Simulation summary

LiPbUCl₆ [P3̄1c]
functional: r2SCAN+U
distance to the next valence band of its spin: 0.00 eV
distance to the valence top of the other spin: 2.48 eV

Mo₄GaAlC₂ [P6̄m2]
functional: r2SCAN
electrons per atom (filled shells, Al 3p): 2.1
band centre from the Fermi level (filled shells, Al 3p): -3.72 eV
electrons per atom (filled shells, C 2p): 3.1
band centre from the Fermi level (filled shells, C 2p): -5.78 eV

LiCuMnO₄ [Imma]
functional: r2SCAN+U shifted to the HSE06 gap
theoretical onset above band gap: 0.29 eV
onset of direct absorption at 10 per μm: 2.86 eV
direct absorption at 589 nm: 0.00 per μm
efficiency of an ideal solar cell 0.5 μm thick by direct absorption: 13.7 %

C₃₀H₃₄O₈ [C2]
functional: r2SCAN+rVV10
formation energy: -0.2 eV per atom

Pt₃GaO₈ [R3̄m]
functional: r2SCAN+rVV10
mean Bader charge (Pt): 1.68 e
mean Bader charge (Ga): 1.95 e
mean Bader charge (O): -0.87 e

Mn₂TiSe₄ [Cm]
functional: r2SCAN
volume: 21 Å³ per atom

CsGdFeO₃ [P2₁/m]
functional: r2SCAN+U shifted to the HSE06 gap
theoretical onset above band gap: 0.07 eV
onset of direct absorption at 10 per μm: 4.06 eV
direct absorption at 589 nm: 0.00 per μm
efficiency of an ideal solar cell 0.5 μm thick by direct absorption: 8.3 %

matlockite (PbClF)
functional: r2SCAN shifted to the HSE06 gap+SOC
refractive index at long wavelengths: 2.11
electronic permittivity: 4.43
refractive index at 589 nm: 2.18
birefringence at long wavelengths: 0.115
birefringence at 589 nm: 0.134
Abbe number: 22
experiment: refractive index = 2.15 (single crystal, at 420 nm)

SrNi₄In [F4̄3m]
functional: r2SCAN
field gradient Vzz (Sr): 0.00 ×10²¹ V/m²
field gradient Vzz (Ni): -1.38 ×10²¹ V/m²
field gradient's asymmetry (Ni): 0.00
quadrupole coupling size (Ni): 5.42 MHz
highest NQR line (Ni): 2.71 MHz
field gradient Vzz (In): 0.00 ×10²¹ V/m²

BaGeTe₂ [C2/c]
functional: r2SCAN+rVV10
theoretical band gap: 1.6 eV

Dy₃GaS₆ [Cmc2₁]
functional: r2SCAN
electrons per atom (filled shells, Dy 5d): 1.8
electrons per atom (filled shells, Ga 4s): 0.9
band centre from the valence band top (filled shells, Ga 4s): -7.62 eV
electrons per atom (filled shells, Ga 4p): 1.7
electrons per atom (filled shells, S 3p): 4.7
band centre from the valence band top (filled shells, S 3p): -2.04 eV

La₂CoAlO₆ [R3̄]
functional: r2SCAN+SOC
valence spin splitting: 0.00 meV
valence spin splitting coefficient α: 0.00 eV Å
conduction spin splitting: 0.00 meV
conduction spin splitting coefficient α: 0.00 eV Å

Ta₂Ni₃Si [R3̄m]
functional: r2SCAN
states at the Fermi level: 0.49 per eV per atom

In3AsS3 [Cm]
functional: r2SCAN+rVV10
shear modulus: 15.2 GPa
Young's modulus: 39.3 GPa
Poisson ratio: 0.30
density: 4.47 g/cm³
hydrostatic bulk modulus: 30.8 GPa
universal anisotropy index: 2.1

NaBaBO₃ [C2/m]
functional: r2SCAN
elastic constant (C44): 7.3 GPa
elastic constant (C55): 29.7 GPa
elastic constant (C66): 54.9 GPa
elastic constant (C15): -6.3 GPa
elastic constant (C25): -3.1 GPa
elastic constant (C35): 1.5 GPa

K₄AmNb₅O₁₅ [C2/m]
functional: r2SCAN
formation energy: -2.8 eV per atom

Ti₃TeCl₇ [P3m1]
functional: r2SCAN+U+rVV10
remark: One compound that might be among its lowest competing phases, Ti5Te6 (structure by analogy, space group P-3m1, with 33 atoms in its primitive cell), went uncalculated, so the energy above the hull may be too low
energy above hull: 30 meV/atom

SrHfO3 [R-3c]
functional: r2SCAN
quadrupole coupling size (Hf): 376 MHz
highest NQR line (Hf): 80.5 MHz
field gradient Vzz (O): 1.05 ×10²¹ V/m²
field gradient's asymmetry (O): 0.10
quadrupole coupling size (O): 0.652 MHz
highest NQR line (O): 0.195 MHz

C₈H₁₀Cu₂I₃NO₂ [P1̄]
functional: r2SCAN+rVV10
nearest neighbours (H–C): 1.08 Å
nearest neighbours (C–O): 1.21 Å
nearest neighbours (N–C): 1.35 Å
nearest neighbours (C–C): 1.37 Å
nearest neighbours (Cu–Cu): 2.42 Å
nearest neighbours (Cu–I): 2.53 Å

Y6SbAs2Se3 [C2/m]
functional: r2SCAN+rVV10
absorption of a small sphere in water (400 to 700 nm): 10 μm²/μm³
absorption of a small sphere in water (700 to 1350 nm): 24 μm²/μm³

CaAg₅In₂ [Immm]
functional: r2SCAN
nearest neighbours (Ag–In): 2.74 Å
nearest neighbours (Ag–Ag): 2.85 Å
nearest neighbours (Ca–Ag): 3.38 Å

Ca₄NdO(BO₃)₃ [Cm]
functional: r2SCAN
nearest neighbours (B–O): 1.37 Å
nearest neighbours (Nd–O): 2.29 Å
nearest neighbours (Ca–O): 2.30 Å

CrAlP [I4mm]
functional: r2SCAN shifted to the HSE06 gap
theoretical onset above band gap: 0.41 eV
onset of direct absorption at 10 per μm: 1.42 eV
direct absorption at 589 nm: 33 per μm
efficiency of an ideal solar cell 0.5 μm thick by direct absorption: 14.0 %

Ba₂Sr₂Pt₃ [C2/m]
functional: r2SCAN
resistivity times mean free path along worst axis: 72.3 ×10⁻¹⁶ Ω m²

CdSn₂O₂Br₂ [C2/m]
functional: r2SCAN+rVV10
hole mass (at 13° from a): 0.70 m_e
hole mass (at 13° from the normal to the ab plane): 1.8 m_e
hole mass (along b): 3.1 m_e

Sr₂(CN₂)BrCl [Cm]
functional: r2SCAN
electron effective mass: 0.47 electron masses

RbAgScCl₅ [C2/c]
functional: HSE06
theoretical least direct gap: 4.13 eV
theoretical band gap with spin-orbit coupling: 4.11 eV

MgCr₆Ge₆ [Amm2]
functional: r2SCAN
log moment slope with log volume: 1.44
hydrostatic bulk modulus: 86.4 GPa

La₂Rh₃IrGe₄ [P4̄m2]
functional: r2SCAN
states at the Fermi level per eV per atom of its element (La 5d): 0.69
states at the Fermi level per eV per atom of its element (La 4f): 0.096
states at the Fermi level per eV per atom of its element (Rh 4d): 0.46
states at the Fermi level per eV per atom of its element (Ir 5d): 0.35
states at the Fermi level per eV per atom of its element (Ge 4s): 0.034
states at the Fermi level per eV per atom of its element (Ge 4p): 0.24

Pd2Pt3B2 [C2/m]
functional: r2SCAN
elastic constant (C46): 15.7 GPa

PuBrF₂ [Cmcm]
functional: r2SCAN+U
magnetisation: 0.76 T

ZrGe₂F₈ [C2/m]
functional: r2SCAN+rVV10
electron mass (at 7° from [10−1]): 1.2 m_e
electron mass (at 26° from [101]): 4.5 m_e
electron mass (along b): 31 m_e